compound  symmetry  method  second-order elastic constant C15 [GPa]
Li₇NbO₆  R3, No. 146  DFT-r2SCAN  12.2